{"compound": "La2Ru2Al", "space_group": "Immm, No. 71", "method": "r2SCAN", "computed Eg [eV]": 0.00}